Simulation summary

The metal with the most spin at an O vacancy (charge +1) in InGaZnO4 (amorphous) was studied in LAK on r²SCAN geometries (remark: not checked against measurements; a learned potential made the glass; the isotropic part lacks core polarization; such forms are almost never the stable ones; some sites may ionize in a larger cell; some sites ionize in HSE06), where its isotropic ⁶⁹Ga hyperfine coupling (mean over 25 sites where that is Ga) equals 1783 MHz, its isotropic ⁶⁹Ga hyperfine coupling (lowest of 25 sites where that is Ga) equals 808 MHz, its isotropic ⁶⁹Ga hyperfine coupling (highest of 25 sites where that is Ga) equals 4725 MHz and its scatter (1σ) of the isotropic ⁶⁹Ga hyperfine coupling (over 25 sites where that is Ga) equals 796 MHz.

A Ga atom (neighbours O at 1.81, 1.90 and 1.94 Å; nearest metal Ga at 3.06 Å; 1.97 Å from the defect) with the most spin in its sphere at an O vacancy (charge +1; the missing O was bonded to 3 Ga; nearest metals Ga at 1.6 Å, Ga at 2.0 Å, Ga at 2.1 Å, Zn at 3.1 Å and Ga at 3.1 Å) in amorphous Ga-Zn oxide (Ga:Zn = 5:1) was studied in DFT-r2SCAN (remark: not checked against measurements; a learned potential made the glass; this method's Ga and In couplings were 30 to 70% too small in two measured radicals; the isotropic part lacks core polarization; this form is never the stable one in HSE06), where its ⁶⁹Ga Fermi-contact hyperfine constant equals 3205 MHz, its smallest-magnitude ⁶⁹Ga A-tensor principal value equals 3131 MHz, its ⁶⁹Ga hyperfine coupling Ayy (intermediate-magnitude principal value) equals 3132 MHz and its principal ⁶⁹Ga HFCC (largest in magnitude) equals 3351 MHz.

A Ga atom (neighbours O at 1.86, 1.91, 1.92, 1.92 and 2.09 Å; nearest metal Ga at 2.85 Å; 3.89 Å from the defect) at an O vacancy (charge +1; the missing O was bonded to 3 Ga; nearest metals Ga at 1.6 Å, Ga at 2.8 Å, Ga at 2.9 Å, Ga at 3.2 Å and Ga at 3.3 Å) in amorphous Ga2O3 was studied in DFT-r2SCAN (remark: not checked against measurements; a learned potential made the glass; this method's Ga and In couplings were 30 to 70% too small in two measured radicals; the isotropic part lacks core polarization; this form is never the stable one in HSE06), where its ⁶⁹Ga Fermi-contact hyperfine constant equals 29.8 MHz, its smallest-magnitude ⁶⁹Ga A-tensor principal value equals 29.1 MHz, its ⁶⁹Ga hyperfine coupling Ayy (intermediate-magnitude principal value) equals 29.6 MHz and its principal ⁶⁹Ga HFCC (largest in magnitude) equals 30.6 MHz.

A Ga atom (neighbours O at 1.85, 1.91 and 1.92 Å; nearest metal Ga at 2.91 Å; 1.83 Å from the defect) with the most spin in its sphere at an O vacancy (charge +1; the missing O was bonded to 1 Ga and 3 Zn; nearest metals Ga at 1.8 Å, Zn at 2.1 Å, Zn at 2.7 Å, Ga at 2.8 Å and Zn at 3.1 Å) in amorphous Ga-Zn oxide (Ga:Zn = 1:1) was studied in LAK on r²SCAN geometries (remark: not checked against measurements; a learned potential made the glass; the isotropic part lacks core polarization; this form is never the stable one in HSE06), where its ⁶⁹Ga Fermi-contact hyperfine constant equals 3037 MHz, its smallest-magnitude ⁶⁹Ga A-tensor principal value equals 2953 MHz, its ⁶⁹Ga hyperfine coupling Ayy (intermediate-magnitude principal value) equals 2955 MHz and its principal ⁶⁹Ga HFCC (largest in magnitude) equals 3203 MHz.